| Crystal | Case | Functional | Remark | Average ICOHP of the intact Cu–Cu back bonds before surface modification, for a lifted surface Cu that binds 3 added I [eV] | Mean ICOHP of the surviving back bonds to copper after modification, for a lifted surface copper atom bonded to 3 of the added iodine atoms [eV] |
|---|---|---|---|---|---|
| I-adsorbed Cu(111) (θ = 13.7 I/nm², initially adsorbate-free surface) | 0.66 nm² surface cell | r2SCAN+rVV10 | a rebuilt layer, which a real surface needn't reach; from a provisional projection; r2SCAN+rVV10's magnetism here may be an artefact | -0.91 | -0.79 |